Computed values

Compound; Space group; Functional; Elastic stiffness coefficient c13 [GPa]; Elastic stiffness coefficient c33 [GPa]; Elastic stiffness coefficient c44 [GPa]; Poisson's ratio ν_H in the Hill approximation; Longitudinal acoustic velocity (polycrystalline average) [km/s]; Transverse elastic wave velocity in the polycrystal [km/s]
trigonal As2Ca2Sr; P-3m1; optB88-vdW; 27.12; 48.09; 31.91; 0.261; 4.470; 2.543
trigonal NVW; P3m1; HSE06; 244.3; 504.1; 122.7; 0.309; 6.392; 3.357